First-principles data

## InAlAsSb (R3m), using the GaAlAsSb cell parameters
DFT (LDA) results
remark: without LO-TO splitting
highest Γ-point phonon frequency: 395 cm-1

## YCd3 (Fm-3m), at 3 GPa
DFT-r2SCAN results
remark: without LO-TO splitting
highest Γ-point phonon frequency: 170 cm-1